DFT results

Calculations on triclinic C₁₂H₁₆Cl₄N₂O₆Pt (space group P1̄) (under 4 GPa pressure) with DFT (LDA) yield a hole mass (harmonic mean over directions) of 1.627 m_e.

Calculations on Rh2CoNiAl4 (space group R-3m) with DFT (r2SCAN) yield a formation energy of -0.83 eV/atom.